First-principles data

At the r²SCAN level, H_i in a-In-Ga-Mg-O (In:Ga:Mg = 1:1:1) (EF − E_CBM = 0, Δμ = 0 with respect to ½H2) (remark: a learned potential made the glass; the activation energy is too high, to judge by measurements on In-Ga-Zn oxides) shows a SD over samples of E_f,min + Em,LR, q = +1 of 0.10 eV. At the HSE06 level, interstitial H in a-InGaZnO4 cooled at a rate of 3 K ps⁻¹ (EF − E_CBM = 0, Δμ = 0 with respect to ½H2) (remark: a learned potential made the glass; the activation energy is too high, to judge by measurements) shows a SD over samples of E_f,min + Em,LR, q = +1 of 0.10 eV. At the HSE06 (relaxed in HSE06) level, H interstitial in an amorphous In-Sn mixed oxide (In:Sn = 5:1 by moles of metal) (EF − E_CBM = 0, Δμ = 0 with respect to ½H2) (remark: a learned potential made the glass; the activation energy is too high, to judge by measurements on In-Ga-Zn oxides) shows a SD over samples of E_f,min + Em,LR, q = +1 of 0.07 eV. At the DD-PBE0 level, H_i in a-In-Ga-Zn-O (In:Ga:Zn = 1:3:2) (EF − E_CBM = 0, Δμ = 0 with respect to ½H2) (remark: a learned potential made the glass; the activation energy is too high, to judge by measurements) shows a SD over samples of E_f,min + Em,LR, q = +1 of 0.05 eV.